Calculated properties

formula; symmetry; method; theoretical Eg [eV]
Ca2CdAg; #123; HISS; 0.00